Computed values

PET-OMAD-S (machine-learned potential) gives the (101) surface of ThCr2Si2-type BaRh2As2 [I4/mmm] (11.5 Å film) a surface energy of 0.93 J m-2.
PBEsol predicts that the (110) surface of tetragonal yttrium indium nitride YInN₂ [No. 123] (9.5 Å thick film) has a surface energy of 0.93 J m-2.
LDA gives the (11-20) surface of PbCdTe2 [R-3m] (6.5 Å film) a surface energy of 0.52 J m-2.
PET-OMat-S (machine-learned potential) predicts that the (11-20) surface of hexagonal Br₂PRbTi [No. 187] (4.2 Å thick film) has a surface energy of 0.11 J m-2.